vanadium ditelluride, nanosheet, bilayer, 0° twist, Te over deeper-lying Te
functional: PBE+D3(BJ)
computed band gap: 0.0 eV

Mo4NbTaTi2 (P21/m), periodic 2/2 multilayer
functional: LDA
density of states within about 0.4 eV of the Fermi level: 1.036 states/eV per atom

indium monoselenide, nanosheet, bilayer, one layer rotated by 180°, Se directly above Se
functional: PBE+D3
ionization energy: 5.7 eV

MoSTe, sheet, two layers, turned 180°, S over a hollow
functional: r²SCAN
remark: doubtful: the gap is so narrow that the bands may be crossed or inverted
computed smallest direct gap: 0.436 eV

Ni2PdCo (P2/m)
functional: GGA-PBEsol
mean distance from Pd to its 12 nearest neighbours: 2.540 Å

WSeS (P-3m1), 4 + 4 superlattice
functional: PBE+D3(BJ)
volume: 19 Å³/atom

Si3H, nanosheet, parallel-stacked bilayer with H in the hollow position
functional: LDA
electron affinity: 4.0 eV

Mn2SrBaO6 (P-6m2), periodic 1/1 multilayer
functional: r²SCAN
remark: doubtful
hole mass (harmonic mean over directions): 3.117 m_e

Sb2SeTe2, sheet, two layers, parallel, Se over Sb
functional: HSE
remark: doubtful
ionization energy: 4.6 eV

NiPdGe2 (Pmn21)
functional: GGA-PBE
formation energy: -0.3 eV/atom

VTeSe, sheet
functional: PBE+D3(BJ)
net magnetic moment: 0.3 μB/atom

NiAs-type nickel bismuthide
functional: LAK
density of states within about 0.4 eV of the Fermi level: 0.618 states/eV per atom

In4N2SbAs (Pmm2), periodic 1/1 multilayer
functional: optB88-vdW
volume: 24 Å³/atom

ZrHfCN (P-6m2), periodic 2/2 multilayer
functional: r²SCAN
remark: doubtful: it includes the strain energy of another functional's geometry
formation energy: -1.4 eV/atom

CoFeB2 (Pmn21)
functional: GGA-PBEsol
computed band gap: 0.0 eV

Sn2Pd2AuCuAg2 (Pm), periodic 1/1 multilayer
functional: MACE-MPA-0 (machine-learned potential)
remark: doubtful: it relaxed to a cell whose proportions differ from the given one's by over 8%
volume: 18 Å³/atom